First-principles data

the reaction MoO2Br2* → MoO2Br* + Br* on Si-terminated hexagonal MoSi2(10-11) was studied in harmonic transition-state theory on optB88-vdW//rev-vdW-DF2 (remark: the same calculation in rev-vdW-DF2 missed its lab check on barriers; the surface itself rearranges), where its lg(k_rev/s⁻¹) at 300 °C, site-normalised, unit coverages equals 7.3.
Within harmonic transition-state theory on r2SCAN+rVV10//rev-vdW-DF2, Zn(C₂H₅)₂F* → Zn(C₂H₅)F* + C₂H₅* on Rh(111) (remark: the same calculation in rev-vdW-DF2 missed its lab check on barriers; no saddle, as the path falls straight to the products; the slab's lower magnetic state isn't used; a reactant or product has no intact minimum; further bonds break past the saddle) is found to have a lg(k_rev/s⁻¹) at 300 °C, site-normalised, unit coverages of 8.9.
Within harmonic transition-state theory on r2SCAN+rVV10//rev-vdW-DF2, the reaction MoCp(NO)* → Mo(NO)* + (Cp)* on Mo(110) (remark: the same calculation in rev-vdW-DF2 missed its lab check on barriers; a ligand is bound by another atom than usual; the path may rise further; only an estimate, as no saddle converged) is found to have a lg(k_rev/s⁻¹) at 300 °C, site-normalised, unit coverages of 6.1.
CH₃C(CH)OH* → CH₃C(C)OH* + H* on Ir(111) was studied in harmonic transition-state theory on rev-vdW-DF2 (remark: this method missed its lab check on barriers), where its lg(k_rev/s⁻¹) at 300 °C, site-normalised, unit coverages equals 5.8.
CH₃Br* → CH₃* + Br* on the Si-terminated C54-TiSi₂(111) surface was studied in harmonic transition-state theory on RPBE//rev-vdW-DF2, where its lg(k_rev/s⁻¹) at 300 °C, site-normalised, unit coverages equals -3.6 and its log10 of the reactive sticking probability at 300 °C equals -10.7.
Within harmonic transition-state theory on optB88-vdW//rev-vdW-DF2, the elementary step CHOH* → COH* + H* on the Si-terminated (011) surface of PtSi (axes b < a < c) (remark: the same calculation in rev-vdW-DF2 missed its lab check on barriers; the surface itself rearranges) is found to have a lg(k_rev/s⁻¹) at 300 °C, site-normalised, unit coverages of 3.0.
Within harmonic transition-state theory on r2SCAN+rVV10//rev-vdW-DF2, the reaction of adsorbed AlH(CH₃)₂Cl with adsorbed Ti(CH₃)Cl₂ to give adsorbed Al(CH₃)₂Cl and adsorbed TiH(CH₃)Cl₂ on Al-terminated γ-TiAl(110) (remark: the same calculation in rev-vdW-DF2 missed its lab check on barriers; the saddle is only one stage's, and another may be higher; the barrier may be far too high, as the path may not begin at the reactant's lowest pose; the path may not begin at the reactant's pose; DFT didn't follow the whole path; the slab's lower magnetic state isn't used) is found to have a lg(k_rev/s⁻¹) at 300 °C, site-normalised, unit coverages of 5.0.
Within harmonic transition-state theory on rev-vdW-DF2, the splitting of surface-bound Mo(NH₂)Br₃ into surface-bound Mo(NH)Br₃ and one hydrogen adatom on the (001) face of beta-Mo₂N terminated by molybdenum and nitrogen (remark: this method missed its lab check on barriers; the program warned about an electronic state) is found to have a lg(k_rev/s⁻¹) at 300 °C, site-normalised, unit coverages of 1.9.
Ru(C₂H₄)Cl(CO)₃* → RuCl(CO)₃* + C₂H₄* on Ru(0001) was studied in harmonic transition-state theory on r2SCAN+rVV10//rev-vdW-DF2 (remark: the same calculation in rev-vdW-DF2 missed its lab check on barriers; only an estimate, as no saddle converged), where its lg(k_rev/s⁻¹) at 300 °C, site-normalised, unit coverages equals 0.2.
the reaction Cu(hfac)* + H* → Cu* + Hhfac* on Al-terminated θ-CuAl2(001) (Hhfac: hexafluoroacetylacetone (enol), hfac: hexafluoroacetylacetonate) was studied in harmonic transition-state theory on optB88-vdW//rev-vdW-DF2 (remark: the same calculation in rev-vdW-DF2 missed its lab check on barriers; the surface itself rearranges; a lower path, on which other bonds change too, may exist), where its lg(k_rev/s⁻¹) at 300 °C, site-normalised, unit coverages equals 3.5.
Within harmonic transition-state theory on RPBE//rev-vdW-DF2, SiHCH₂CHCH₂(a) → SiCH₂CHCH₂(a) + H(a) on CoSi₂(110)-Co/Si (remark: the saddle has no imaginary mode on a rigid slab) is found to have a lg(k_rev/s⁻¹) at 300 °C, site-normalised, unit coverages of 11.2.
Within harmonic transition-state theory on optB88-vdW//rev-vdW-DF2, the surface reaction Al(CH₃)₂* + RuF₅* ⟶ Al(CH₃)₂F* + RuF₄* on the Al-terminated RuAl(100) slab (remark: the same calculation in rev-vdW-DF2 missed its lab check on barriers) is found to have a lg(k_rev/s⁻¹) at 300 °C, site-normalised, unit coverages of -12.1.